r2SCAN+rVV10 predicts that ordered MoSe0.5S1.5 in P-6m2, hexagonal has a spontaneous polarization Ps of 0.0 μC/cm2. r2SCAN gives LiSrAs in Pnma (at 600 K) an intragranular κ_lat along the a axis (grain size 100 nm) of 0.99 W/mK, a single-grain lattice thermal conductivity κl (b axis, 100 nm grain) of 1.4 W/mK and a κL along c in a single 100 nm grain of 0.86 W/mK. r2SCAN gives SrCaCuO3 in C2/m, monoclinic a mean phonon frequency ⟨ω⟩ for Sr atoms of 155 cm^-1, a mean phonon frequency ⟨ω⟩ for Ca atoms of 217 cm^-1, a mean phonon frequency ⟨ω⟩ for Cu atoms of 228 cm^-1 and a mean phonon frequency ⟨ω⟩ for O atoms of 365 cm^-1. r2SCAN gives orthorhombic BeSiN2 in Pna21, orthorhombic a S11 at 0 K of 2.09 1/TPa, a S22 at 0 K of 2.27 1/TPa, a S33 at 0 K of 1.96 1/TPa, a S12 at 0 K of -0.49 1/TPa, a S13 at 0 K of -0.23 1/TPa and a S23 at 0 K of -0.25 1/TPa. r2SCAN gives VMo3 in Fm-3m, cubic a pressure coefficient of the highest-frequency mode of 1.8 cm-1/GPa, a mode gamma of the highest-energy phonon of 1.60, a lowest mode gamma of vibrations at 50 cm-1 or higher of 1.6 and a K0 of 255 GPa. r2SCAN predicts that ZnO in P63mc, hexagonal (temp. 300 K) has a size of cubic forces relative to harmonic forces in per cent for classical thermal motion of 22, a four-phonon percentage of the total scattering rate of heat-carrying phonons of 13 and a percentage contribution of tunneling to thermal conductivity of 2. r2SCAN+SOC predicts that p-type transport in ZnCl2 in I-42d, tetragonal has a thermopower at room temperature for a doping level of 1e+18 cm⁻³ of 661 μV/K, a thermopower at room temperature for a doping level of 1e+19 cm⁻³ of 464 μV/K, a thermopower at room temperature for a doping level of 1e+20 cm⁻³ of 275 μV/K and a thermopower at room temperature for a doping level of 1e+21 cm⁻³ of 124 μV/K. r2SCAN predicts that ScIn3S6 in R3, rhombohedral (remark: signs depend on the cell's orientation) has a piezoelectric coefficient e11 of -0.10 C/m2, a piezoelectric coefficient e14 of 0.10 C/m2, a piezoelectric coefficient e15 of 0.05 C/m2, a piezoelectric coefficient e22 of 0.02 C/m2, a piezoelectric coefficient e31 of 0.14 C/m2 and a piezoelectric coefficient e33 of -0.05 C/m2. HSE06+SOC predicts that p-type transport in ordered Mg0.5Zn0.5O in I-42d, tetragonal has a thermopower at 900 K for a doping level of 1e+18 cm⁻³ of 873 μV/K, a thermopower at 900 K for a doping level of 1e+19 cm⁻³ of 674 μV/K, a thermopower at 900 K for a doping level of 1e+20 cm⁻³ of 476 μV/K and a thermopower at 900 K for a doping level of 1e+21 cm⁻³ of 281 μV/K. r2SCAN gives YAl2Ge2 in P-3m1, trigonal a phonon cut-off frequency ν_max of 318 cm^-1, a phonon band center of 192 cm^-1, an equivalent Debye temperature for the first phonon frequency moment of 368 K, a largest phonon DOS gap of 45 cm^-1, a ZPE of 35.6 meV per atom and a mass-specific isochoric heat capacity at 298 K of 0.399 J/g·K. r2SCAN predicts that SbO2F in Cc has a maximum Pockels coefficient r_max of 3.22 pm/V, a maximum electro-optic figure of merit n³r of 24.7 pm/V and a maximum n³r/ε with ε along the applied field of 2.77 pm/V. HSE06+SOC predicts that holes in BiInS3 in Pnma has a thermopower at 900 K for a doping level of 1e+18 cm⁻³ of 804 μV/K, a thermopower at 900 K for a doping level of 1e+19 cm⁻³ of 606 μV/K, a thermopower at 900 K for a doping level of 1e+20 cm⁻³ of 408 μV/K and a thermopower at 900 K for a doping level of 1e+21 cm⁻³ of 218 μV/K.